Calculated properties

Q: What does HSE06 hybrid DFT give for the (V_N–Li_Al) defect complex in w-AlN (charge +2, spin 1/2, about Cs symmetry, nucleus: Al with 4 N at 1.87 to 1.88 Å, 1.88 Å from the atom with the most spin) (remark: the isotropic part lacks core polarization)?
A: The smallest-magnitude principal value of the ²⁷Al hyperfine tensor is -25.8 MHz, the intermediate-magnitude principal component of A(²⁷Al) is -29.3 MHz and the aluminum-27 A-tensor principal value with the largest magnitude is -30.3 MHz.